First-principles data

We ran r²SCAN+D3(BJ) on trigonal Sn2SeS3 (P-3m1) and found that its CBM effective mass is 0.46 m0.